Calculated properties

According to B3LYP-D4/C-PCM, the oxidative attack of aqueous H2O2 on the Si–Ge bond of the Si(OSiH3)2(GeH3)-GeH3 cluster used to model SiGe below its native oxide (3 extra explicit H2O, [etchant] = 1 M, multistep oxidation pathway) (remark: this method missed its lab check; ωB97M-V's barriers for Ge and SiGe are far above those from measured etch rates) has a ΔG(lower → upper point) at T = 25 °C using the barrier-determining pair from ωB97M-V of 94.7 kJ mol⁻¹.
According to r2SCAN on rescaled PBEsol geometries, an isolated [111] wire in vacuum, 0.44 nm in diameter, of Pt (Fm-3m) (7 atoms per unit cell) (remark: not checked against measurements) has an energy ΔE above the bulk crystalline phase (T = 0 K) of 1.999 eV per atom and an excess energy per unit nominal surface area at 0 K of 2.34 J m-2.
According to optB88-vdW//rev-vdW-DF2, Ti(CH3)2 adsorbed on Al-terminated Al3Ti(110) (remark: the same calculation in rev-vdW-DF2 missed its lab check) has an E_form (ref. Ti(s), CH4(g), H2(g)) of 0.53 eV.
At the rev-vdW-DF2 level, B6P (R-3m) shows an atomic volume of 8.7 Å³/atom.
According to r2SCAN + a Boltzmann size-effect model, L12 Al3Lu (Pm-3m) ((111) top surface, current in that plane and perpendicular to [10-1], single crystal with fully diffuse surfaces) (remark: not checked against measurements; its bulk resistivity comes from a calculation that missed its lab check) has a resistivity at 295 K for a film thickness of 5 nm of 15.4 uOhm cm, a resistivity at 295 K for a film thickness of 10 nm of 11.6 uOhm cm and a resistivity at 295 K for a film thickness of 20 nm of 9.32 uOhm cm.
According to rev-vdW-DF2, the reaction NH2N* → NHN* + H* on Ir(111) (remark: not checked against measurements) has a Δ_rE for separately adsorbed species of -0.02 eV.
At the DFT (PBEsol) level, Th at the coincidence interface of Ir(111) with N-terminated TiN(111) (one solute atom per 1.02 nm², matched at 16:13 surface cells, rotated by 13.9°, TiN strained by 0.8% and 0.8%) (remark: the same calculation in r2SCAN missed its lab check; an idealized interface, with no sites tried inside the TiN) shows a Rice-Wang embrittlement energy per solute atom, signed negative for embrittlers and positive for cohesion enhancers, solute ending up on the TiN fracture surface of -0.68 eV.
According to transition-state theory on rev-vdW-DF2//r2SCAN+rVV10, the reaction [C6H5N]H* + RuO4 → [C6H5N]ORuO2(OH)* at a full inhibitor layer of aniline (bound by aniline → C6H6N* + ½ H2; 5.4 per nm²) on clean Cu(111) (surface cell area 1.48 nm², p = 10 Pa) (remark: not checked against measurements; with estimated vibrations) has a log₁₀ of the net reaction rate per surface site (s⁻¹) at 150 °C, side reactions ignored of -1.6, a log₁₀ of the net reaction rate per surface site (s⁻¹) at 250 °C, side reactions ignored of -1.6 and a log₁₀ of the net reaction rate per surface site (s⁻¹) at 350 °C, side reactions ignored of -3.1.
According to PBE0-D3(BJ)/SMD//B3LYP-D4, Si–O bond scission in aqueous Si(OSiH3)2F-OSiH3, a molecular model of SiO2, by H2O with the aid of H2SO4 (3 more waters included explicitly, 1 mol dm⁻³ etchant with its components already associated, proceeds associatively) (remark: this method missed its lab check) has a G_rel of the product complex (25 °C, reference: infinitely separated reactants) of 39.5 kJ mol⁻¹.
At the transition-state theory on optB88-vdW//r2SCAN+rVV10 level, the reaction [C2H5O]* + Ru(EtCp)2 → EtCp* + [C2H5O]Ru(EtCp) (Ru(EtCp)2 = bis(ethylcyclopentadienyl)ruthenium) at a full inhibitor layer of ethanol (bound by EtOH + OH* → C2H5O* + H2O; 5.6 per nm²), less one molecule per cell, on Cu2O(100) slab with 5.6 bridge-bonded OH per nm² (native Cu oxide model) (surface cell area 1.43 nm², p = 10 Pa) (remark: not checked against measurements; from a constrained structure, not a true saddle; the final products' energy is unknown; with estimated vibrations) shows a log₁₀ of the net reaction rate per surface site (s⁻¹) at 150 °C, side reactions ignored of -46.7, a log₁₀ of the net reaction rate per surface site (s⁻¹) at 250 °C, side reactions ignored of -37.9 and a log₁₀ of the net reaction rate per surface site (s⁻¹) at 350 °C, side reactions ignored of -31.8.
At the r2SCAN+rVV10 level, the reaction N-Hf(NH2)2(NMe2)* + NH3 → N-Hf(NH2)3* + HNMe2 (co-reactant's ligand exchange; following N-H* + Hf(NMe2)4 → N-Hf(NMe2)3* + HNMe2 and then N-Hf(NMe2)3* + NH3 → N-Hf(NH2)(NMe2)2* + HNMe2 and then N-Hf(NH2)(NMe2)2* + NH3 → N-Hf(NH2)2(NMe2)* + HNMe2; the grafted Hf is bonded to one N, one NH and one NH2 of the surface) on β-Si3N4(0001) with 6.0 surface NH2 and 6.0 surface NH species per square nanometre (1.50 nm² supercell) shows a ΔE_ZPE of the intrinsic activation barrier (adsorbed state → TS) of -0.16 eV, a change in the transition-state energy on including ZPE, versus separated reactants of -0.03 eV, a change in the pre-reaction adsorption energy on including ZPE of 0.12 eV and a ΔE_ZPE of the overall reaction, from separated reactants to separated products of 0.07 eV.
At the rev-vdW-DF2 level, C-doped Ta(110) (one substitutional dopant, site 2.2 Å below the surface) (relaxed C position: off-site) (remark: this method missed its lab check on pure metals; metastable, as a structure with a displaced host atom lies over 1 eV lower) shows a substitutional incorporation energy (C supplied by gaseous CH4 minus 2 H2, displaced Ta going to crystalline Ta) of 2.80 eV and an E_segr from a like site at 4.6 Å depth to this site (negative if exothermic) of -0.10 eV.
According to rev-vdW-DF2, the reaction AlH(CH3)2* + ScI3* → AlH(CH3)2I* + ScI2* on Al/Sc-terminated Al3Sc(111) (remark: this method missed its lab check; the saddle is only one stage's, and another may be higher; DFT didn't follow the whole path; the top lies below the separated reactants or products) has an activation energy relative to the separately adsorbed reactants of 0.78 eV.
At the r2SCAN meta-GGA level, tetragonal (P42/nmc) HfO2:Ca with Ca at a cation-site fraction of 3.12% and compensating V_O at an O-site fraction of 1.56% (epitaxial constraint: polar phase (111), biaxial strain -1%, orientation of lowest energy for this phase, 1 SQS, Hf31CaO63) (remark: not checked against measurements; the tetragonal cell is distorted, and is tetragonal only on average) shows a direction-averaged optical permittivity of 4.65.
According to r2SCAN+rVV10, the C_Se defect in As2Se3 (C2/m) (4i Wyckoff site, 3 As neighbours, mean distance 2.64 Å) has a net atomic charge of C from Bader analysis, defect charge state 0 of -0.97 e, a net atomic charge of C from Bader analysis, defect charge state -2 of -1.18 e and a net atomic charge of C from Bader analysis, defect charge state -4 of -1.20 e.
At the ωB97M-V//PBE0-D3(BJ) level, the gas-phase reaction Ir(EtCp)(cod) + HF → IrF(cod) + EtCpH (cod: 1,5-cyclooctadiene) (remark: not checked against measurements) shows a ΔH_298K for the reaction of 192.0 kJ mol⁻¹, a Gibbs free energy change of the reaction at 298 K and 1 bar of 173 kJ mol⁻¹, a Gibbs free energy change of the reaction at 500 K and 1 bar of 159 kJ mol⁻¹ and a Gibbs free energy change of the reaction at 700 K and 1 bar of 146 kJ mol⁻¹.
At the r2SCAN meta-GGA level, a Hf atom (bonded to 7 O at 2.04 to 2.19 Å; 4.9 Å into the orthorhombic Hf0.5Zr0.5O2 from the electrode's outer plane that the polarization points towards) in a stack of TiN(111)/orthorhombic Hf0.5Zr0.5O2/TiN(111) stack (remark: one small model of the interface; the stack's own moments are left out) shows a ground-state atoms-in-molecules (AIM) charge on Hf of 2.71 e.
At the RPBE on r2SCAN+rVV10 geometries level, tetragonal (P4mm) PbTiO3(001) sandwiched between short-circuited Pt(001) electrodes (17 cation planes thick, ending in TiO2, fcc Pt strained to fit the film, abrupt single-domain model, with Sn in place of all the outermost cations at its top interface, polarized toward the top interface) (remark: the same calculation in HSE06 missed its lab check; carriers spilled into the film in r2SCAN+rVV10, so barriers and fields reflect a pinned band edge, not the interface) shows an electron barrier height for polarization directed away from the interface of 1.07 eV, a Φ_n (P pointing toward the interface) of 2.21 eV, a p-type Schottky barrier with polarisation pointing away from the interface of 0.76 eV and a φ_Bp at the interface where P points from the film into the electrode of -0.38 eV.
At the LAK on r2SCAN geometries level, a Zn atom (bonded to 3 O; 2.61 Å from the defect) at interstitial H (charge -1; as a hydroxyl; nearest metals Zn at 2.6 Å, In at 2.8 Å, Ga at 2.9 Å, Ga at 2.9 Å and In at 3.1 Å) in amorphous InGaZnO4 with a low mass density of 5.53 g cm⁻³ (remark: such values missed their lab check; a learned potential made the glass; it may ionize in a larger cell; metals trap two of the electrons, and in HSE06 such forms are almost never as stable as charge +1) shows a C_Q(⁶⁷Zn) of 24.9 MHz.
According to r2SCAN meta-GGA, off-center N on Al's site in Re2Al (I4/mmm) has a relaxation volume V_rel calculated with a supercell of 216 lattice sites of -1.5 Å^3, a nearest defect atom–Al distance of 1.87 Å, a N defect-atom offset from the site center, Δr of 1.41 Å and a QTAIM charge of the N defect atom of -1.65 e.
At the ωB97M-V//r2SCAN+rVV10 level, the reaction O-H* + Ru(EtCp)2 → O-Ru(EtCp)* + EtCpH (Ru(EtCp)2 = bis(ethylcyclopentadienyl)ruthenium) at a full inhibitor layer of bis(dimethylamino)dimethylsilane (bound by SiMe2(NMe2)2 + H* → SiC4H12N* + C2H7N; 1.8 per nm²), less one molecule per cell, on amorphous Al2O3 surface with an OH density of 7.2 nm⁻² (surface cell area 1.11 nm²) (remark: not checked against measurements; an unconfirmed saddle; one patch of a glass that a learned potential made; the slab has a lower form) shows an energy of the transition state with respect to the separated reactants of 0.86 eV, an activation barrier from the adsorbed state of 2.17 eV and an inhibitor-induced shift in transition-state energy (inhibited minus uninhibited surface, each at its best site) of -0.17 eV.
According to r2SCAN meta-GGA, o-HfO2 (Pca2₁, polar) with 3.12% of O sites vacant and uncompensated (single-domain (001)-oriented film, -2% biaxial strain, Hf32O62 supercell, axis 1 along the long axis, axis 3 along the polarization referenced to fluorite) (remark: not checked against measurements) has a substrate-clamped piezoelectric constant d33,f in the out-of-plane direction of -2.24 pm/V.
At the r2SCAN with HSE06 band edges level, Hf on Si's site in diamond cubic Si (Fd-3m) (in the growth that favours it most, with chemical potentials relative to the elements of -1.72 eV for Hf and 0 eV for Si) (remark: not checked against measurements) shows a formation energy E_f of the defect with charge +2 for a Fermi level at the top of the valence band of 3.73 eV, a formation energy E_f of the defect with charge 0 for a Fermi level at the top of the valence band of 4.02 eV, a formation energy E_f of the defect with charge -1 for a Fermi level at the top of the valence band of 5.84 eV and an E_form (E_F at midgap) of 4.02 eV.
At the r2SCAN meta-GGA level, substitutional N on the O site in amorphous In-Zn-O (In:Zn = 1:2) (charge +1, as N bonded to an O, with O bonded to Zn at 1.93 Å, In at 2.24 Å, In at 2.36 Å, and N bonded to Zn at 1.92 Å, Zn at 2.05 Å, In at 2.13 Å) (remark: a learned potential made the glass) shows a length of the O–N bond of 1.529 Å, a highest local vibrational mode frequency of the defect (harmonic, frozen host) of 759 cm^-1, a Bader charge q_Bader of that O of -0.92 e and a Bader charge q_Bader of that N of -0.87 e.
At the PBE0-D3(BJ)//ωB97X-D3(BJ) level, the gas-phase dissociative ionization e⁻ + Zn(CH2SiMe3)Cl → ZnCl + CH2SiMe3⁺ (rearranged) + 2 e⁻ (remark: not checked against measurements) shows a thermodynamic energy threshold E_thr at 0 K of 9.53 eV.
According to HSE06 hybrid DFT, the Mo_i defect in monoclinic HfO2 (energetically preferred configuration in each charge state) (remark: the supercell may bias an open shell's anisotropy; not checked against measurements) has a formation enthalpy change ΔH_f of the defect (q = +2, E_F = E_VBM) at -1.5% hydrostatic volumetric strain of 149 meV, a formation enthalpy change ΔH_f of the defect (q = +2, E_F = E_VBM) at +1.5% hydrostatic volumetric strain of -179 meV, a change in defect formation energy at -2% biaxial strain in the (001) plane for charge state +2, with the Fermi level at the VBM of 122 meV, a change in defect formation energy at +2% biaxial strain in the (001) plane for charge state +2, with the Fermi level at the VBM of -181 meV, a ΔE^f (q = +2, E_F = E_v, σ ∥ [100], ε = -1%) of -56 meV and a ΔE^f (q = +2, E_F = E_v, σ ∥ [100], ε = +1%) of 45 meV.
At the rev-vdW-DF2//r2SCAN+rVV10 level, HfCp(NMe2)3 adsorbed on a free monolayer of MoS2 (0.72 intact molecules per nm²) (remark: not checked against measurements) shows an adsorbate binding energy E_b (more negative = stronger binding) of -0.71 eV.
At the CCSD(T)//PBE0-D3(BJ) level, the gas-phase reaction AsH2(tBu) + HF → AsH(tBu)F + H2 shows a ΔH_298K for the reaction of 8.5 kJ mol⁻¹.
According to r2SCAN meta-GGA, a single interstitial Rh atom in a-Ru80P20 (seeded in the largest open-volume sites and relaxed, site-averaged) (remark: a learned potential made the glass) has a Bader charge of Rh at rest of -0.16 e, an atoms-in-molecules (AIM) volume of Rh at its stable site of 14.0 Å^3, an atomic magnetic moment of Rh at a local energy minimum of 0.0 μ_B and a shortest interatomic distance from Rh after relaxation of 2.34 Å.
According to harmonic transition-state theory on r2SCAN+rVV10//rev-vdW-DF2, the reaction Al(CH3)2(Cp)* → Al(CH3)2* + (Cp)* on Al-terminated γ-TiAl(110) (remark: the same calculation in rev-vdW-DF2 missed its lab check on barriers; only an estimate, as no saddle converged; the slab's lower magnetic state isn't used; further bonds break past the saddle) has a 200 °C forward rate constant, log10(k/s⁻¹) of 8.9, a 300 °C forward rate constant, log10(k/s⁻¹) of 9.6, a 400 °C forward rate constant, log10(k/s⁻¹) of 10.0, a log10 of the reverse rate coefficient in s⁻¹ per surface site at 300 °C, for unit coverages of the reacting species of 8.1 and a log10 of the reactive sticking probability at 300 °C of 0.0.
At the HSE06-D3//r2SCAN+rVV10 level, GaMe3 adsorbed on α-cristobalite SiO2(101) with 4.9 single silanols per nm² (0.61 intact molecules per nm²) (remark: the same calculation in r2SCAN+rVV10 missed its lab check) shows an adsorbate binding energy E_b (more negative = stronger binding) of -0.83 eV.
At the r2SCAN meta-GGA level, the Ge_Si defect in 4H-SiC (P6_3mc) (4H phase, q = 0, Si lattice site with 4 Si–C distances of 1.89–1.90 Å) shows an avg. Bader charge (4 C sites, 2.0 Å from defect center) of -2.47 e and an avg. Bader charge (11 Si sites, 3.1 Å from defect center) of 2.77 e.